Simulation summary

DFT-r2SCAN run on Sr2MnO3 in Immm, #71 finished: largest O–ligand distance in the first coordination shell = 1.958 Å
DFT-r2SCAN run on La2SeO5 in Aem2 finished: largest O–ligand distance in the first coordination shell = 2.390 Å